formula; system; theory; d(Si-C) of the new bond, product [Å]; d(F-Si) of the new bond, product [Å]
bilayer-stepped 4H-SiC(000-1), otherwise H-saturated; "reaction SiF4(g) → SiF3* + F* (dissociative adsorption; SiF3 goes to the C atom and F to the Si atom) at an atom of a step's edge and a top atom bonded to it (bare Si and bare C), 2.62 nm² supercell"; r2SCAN+rVV10; 1.81; 1.62